First-principles data

Ba2Ag3Ga (space group Imm2) by DFT-r2SCAN -> m(Ba) 0.03 μ_B, m(Ga) 0.11 μ_B
Co2Zn (space group C2/m) by DFT-r2SCAN -> m(Zn) -0.05 μ_B
CsK4Pd3F12 (space group Im-3) by DFT-r2SCAN -> m(Pd) 0.20 μ_B
NaBi2US6 (space group R3) by r2SCAN+rVV10 -> m(U) 1.20 μ_B
V2O2(CN2) (space group P-3m1) by DFT-r2SCAN -> m(V) 1.55 μ_B
Na2MnCrTe4 (space group P2/m) by r2SCAN+rVV10 -> m(Mn) 4.15 μ_B, m(Cr) 3.18 μ_B
MnPd2Zn (space group P4/mmm) by DFT-r2SCAN -> m(Mn) 4.20 μ_B, m(Pd) 0.22 μ_B
Mn2PdPt3 (space group Pmc21) by DFT-r2SCAN -> m(Pd) -0.09 μ_B
V4CoIr5 (space group P4/mmm) by DFT-r2SCAN -> m(Co) 2.20 μ_B
LiCeSn2Br8 (space group P2/m) by r2SCAN+U -> m(Ce) 1.01 μ_B
NiPt3Zn (space group C2/m) by DFT-r2SCAN -> m(Ni) 0.84 μ_B
FrReBr6 (space group C2/c) by r2SCAN+rVV10 -> m(Re) 1.42 μ_B
NpO2(IO3)2 (space group P21/c) by r2SCAN+rVV10 -> m(Np) 0.79 μ_B
C8H12Cl6N4O2Re (space group P21/c) by r2SCAN+rVV10 -> m(Re) 1.81 μ_B
CrMnCo2 (space group P4/mmm) by DFT-r2SCAN -> m(Cr) 1.57 μ_B, m(Mn) 3.06 μ_B, m(Co) 1.29 μ_B
Sr2HfIrO6 (space group Fm-3m) by DFT-r2SCAN -> m(Ir) 0.45 μ_B, m(O) 0.06 μ_B